Simulation summary

TiAlSi (Cmcm) was studied in HSE, where its calculated electronic band gap equals 0.0 eV.
the silver zinc tin telluride Ag2ZnSnTe4 (I-4) was studied in DFT-LDA (remark: doubtful: the gap is so narrow that the bands may be crossed or inverted), where its calculated Eg^dir equals 0.032 eV.
the nickel zirconium fluoride NiZrF6 (R-3m) (using the PdZrF6 cell parameters) was studied in r²SCAN (remark: doubtful: it relaxed to a cell whose proportions differ from the given one's by over 8%), where its minimum optical phonon frequency ω_min at the Γ point (imaginary modes negative) equals -87.78 cm⁻¹.
intermetallic Zr4PtCu (I422) was studied in MACE-MPA-0 (machine-learned potential), where its elastic stiffness constant C44 equals 29.17 GPa, its polycrystalline Poisson's ratio ν (Hill average) equals 0.413, its aggregate compressional wave velocity VP equals 4.165 km s⁻¹, its transverse acoustic velocity vT in polycrystalline form equals 1.604 km s⁻¹ and its ΘD (elastic) equals 199.3 K.